DFT results

formula, space group, functional, shear modulus [GPa], Young's modulus [GPa]
orthorhombic SrMnSnS₄, Fdd2, r²SCAN+rVV10, 20, 52
monoclinic Ca₂Zr₃O₈, C2/m, r2SCAN, 52, 136